First-principles data

| Formula | Space group | System | Method | γ_surf [J/m^2] |
|---|---|---|---|---|
| WTi2Si2(101) slab | P4/mbm | 10.6 Å thick film | PBEsol | 2.74 |